Compound	Case	Theory	Remark	0 K thermochemical threshold energy [eV]
the gas-phase dissociative electron attachment e⁻ + IrF3 → IrF2⁻ + F	-	CCSD(T)//ωB97X-D3(BJ)	not checked against measurements	0.29
gas-phase DEA reaction GeBr2I2 + e⁻ → GeBr2I + I⁻	-	CCSD(T)//ωB97X-D3(BJ)	not checked against measurements	-0.59
dissociative electron ionisation of an isolated BiF5 molecule into BiF4⁺, atomic fluorine and 2 outgoing electrons	-	PBE0-D3(BJ)//ωB97X-D3(BJ)	not checked against measurements	13.72
gas-phase DEA reaction CF2CFCF2 + e⁻ → CF2CFCF⁻ + F	parent molecule: pentafluoroallyl radical	PBE0-D3(BJ)//ωB97X-D3(BJ)	not checked against measurements	3.00